First-principles data

Within r2SCAN, AuAgSb (F-43m) is found to have a density of states within about 0.4 eV of the Fermi level of 0.325 states/eV per atom.
Experimentally, undoped MgSiO3 (enstatite, Pbca) has a band gap of 8.8 eV (300 K, normal-incidence specular reflectance). Within HSE06, Cd substituting for Si in akimotoite (MgSiO3) (R-3) (1 in 8) is found to have a computed widest gap near the Fermi level of 5.289 eV, a computed gap between filled and empty levels of 1.679 eV, a net spin moment of the cell of 2 μB and a largest spin moment on one atom of 0.277 μB.